DFT results

According to HSE06+SOC, SrIn2N2 (P63/mmc) has a 600 K thermoelectric power (TEP) without doping of -481 μV/K and a 900 K thermoelectric power (TEP) without doping of -366 μV/K.
At the DFT (r2SCAN) level, CaTi2O5 (C2) (remark: signs depend on the cell's orientation) shows a d22 coefficient for second-harmonic generation of -11.4 pm/V, a d16 coefficient for second-harmonic generation of -1.54 pm/V, a d23 coefficient for second-harmonic generation of -1.24 pm/V and a d14 coefficient for second-harmonic generation of 0.13 pm/V.